HSE06 run on YAG (Al5O12Y3) (Ia-3d), Ta_Y center finished: charge-state transition level (+2/+1) referenced to the VBM = 3.47 eV, charge-state transition level (+2/+1) under the CBM = 2.83 eV, charge-state transition level (+1/0) referenced to the VBM = 4.96 eV, charge-state transition level (+1/0) under the CBM = 1.34 eV, charge-state transition level (0/−1) referenced to the VBM = 6.13 eV, charge-state transition level (0/−1) under the CBM = 0.18 eV
HSE06 run on scandium molybdenum oxide Sc3MoO6 (R-3), (10-11) surface plane, half a layer of Mo termination above O, from the bulk band edges finished: CBM depth below vacuum = 1.6 eV
HSE06 on a learned potential's paths run on BaGe4O9 (P321), Ba_i migration, ion charge: 2, path: the easiest finished: E_m = 1.00 eV
r2SCAN run on Li4TaO5 (I4/m), (101) surface, ending in half a plane of Li over O finished: average surface energy = 0.91 J/m², mean direction-averaged surface stress (tensile positive) = -0.2 N/m